First-principles data

binary-encounter-Bethe (BEB) theory on Hartree-Fock orbitals with an ωB97M-V threshold predicts that gaseous TaCl3(OtBu) (name: (tert-butoxo)trichlorotantalum) (remark: not checked against measurements; Hartree-Fock's electronic state may differ from DFT's) has a σ_ion (total, electron impact, 8 eV) of 0.103 Å², a σ_ion (total, electron impact, 10 eV) of 0.349 Å², a σ_ion (total, electron impact, 12 eV) of 0.562 Å², a σ_ion (total, electron impact, 15 eV) of 2.25 Å², a σ_ion (total, electron impact, 20 eV) of 7.71 Å² and a σ_ion (total, electron impact, 30 eV) of 15.6 Å². LC-ωPBE predicts that an In dangling-bond defect (two In–P back bonds, one In–O) in the interfacial region of Al2O3 on In-terminated InP(001) (0.4 Å into the InP from interface 2, the lower cation-terminated (001) face of InP against Al2O3, total charge 0, reaction: In• + H2O → In-OH + H) (remark: one path at one site in one model; the released atom ends up bonded, not free; the products have a lower arrangement; not checked against measurements) has a final-state energy on the reaction path, measured from the unreacted neutral dangling bond and isolated H2O of 0.39 eV. RPBE//rev-vdW-DF2 gives P adatom on Mo(321) (remark: the same calculation in rev-vdW-DF2 missed its lab check) a formation energy with PH3(g) and H2(g) as reference states of -2.27 eV. HSE06 on r²SCAN+rVV10 geometries predicts that the NbOI2-type NbOCl2 monolayer (at +4% strain along the metal-oxygen chain axis with the other axis held, relaxed from a polar start) (remark: not checked against measurements) has a computed band-gap energy of 2.23 eV. r²SCAN+rVV10 predicts that SiCl4 adsorbed on the hydroxylated (0001) surface of wurtzite ZnO with 5.6 bridging OH per nm² (coverage 0.92 per nm², reacted: split into SiCl3 (on O) and Cl (on Zn), 1 Si-Cl bond opened) (remark: not checked against measurements; the slab has an unscreened polarization field; other products may be lower) has a reactive adsorption energy relative to the gas-phase molecule (negative = exothermic) of -3.51 eV. r²SCAN with HSE06 band edges gives a C interstitial defect (C_{i}) in B-tantala (optimal growth conditions for doping, C at 0 eV on a chemical-potential scale where the pure element is 0) (remark: a lower state may be missing; not checked against measurements) a formation energy (E_F = E_g/2) of 0.56 eV. DFT (r2SCAN) gives a freestanding (11-20) thin film (t = 1.22 nm) of hexagonal Ru (ruthenium) (space group No. 194) (9-atomic-layer-thick film) (remark: this method missed its lab check on elements' work functions; magnetic here, unlike the bulk, perhaps spuriously) an electron work function of 4.32 eV. DFT (r2SCAN) predicts that a Zn atom (bonded to 4 O; 3.68 Å from the defect) at an O vacancy (charge 0; the missing O was bonded to 2 In and 1 Ga; nearest metals Ga at 1.6 Å, In at 1.7 Å, In at 2.2 Å, Zn at 2.7 Å and Ga at 2.7 Å) in In-Ga-Zn oxide (amorphous, 1:3:2 metal atomic ratio) (remark: such values missed their lab check; a learned potential made the glass) has a ⁶⁷Zn quadrupole coupling constant (C_Q) of -16.6 MHz and an EFG asymmetry parameter η of 0.38. HSE06 on r²SCAN+rVV10 geometries gives polar orthorhombic (Pca21) HfO2 with In on 3.12% of the cation sites and Nb on 3.12% of the cation sites (stress-free, one quasi-random Hf30InNbO64 cell, uniform polarization reversal with oxygen crossing the cation planes, through Pbcm) a computed band-gap energy (at the transition state) of 4.79 eV. ωB97M-V//ωB97X-D3(BJ) predicts that the PBr + Br channel of gas-phase PBr2 dissociation (remark: not checked against measurements) has a ΔE_diss(0 K) of 2.66 eV. harmonic transition-state theory on rev-vdW-DF2 gives the CH2C(CH2)C(CH2)CH2* ⟶ CH2C(CH)C(CH2)CH2* + H* dissociation on the mixed Ru/Si-terminated (110) facet of RuSi (CsCl type) (remark: this method missed its lab check on barriers) a log10(k_1/s⁻¹), forward step, T = 200 °C of 3.5, a log10(k_1/s⁻¹), forward step, T = 300 °C of 5.1, a log10(k_1/s⁻¹), forward step, T = 400 °C of 6.2 and a log10 of the reverse rate constant in s⁻¹ at 300 °C, per site at unit coverages of 8.9. rev-vdW-DF2 gives H–O bond cleavage in adsorbed OH on Rh(111), leaving H* and O* (remark: this method missed its lab check) a forward activation barrier from the adsorbed reactant of 1.00 eV.